{"compound": "Al2 As1 Sb1", "space_group": "P4̄m2, no. 115", "system": "P4̄m2 ordered phase", "method": "PET-OMAD-S+D3(BJ) (machine-learned potential)", "average volume per atom [A^3/atom]": 25.1}
{"compound": "SnSi3C2Ge2", "space_group": "Cmm2", "system": "at 5 GPa", "method": "GFN1-xTB (tight binding)", "average volume per atom [A^3/atom]": 15.7}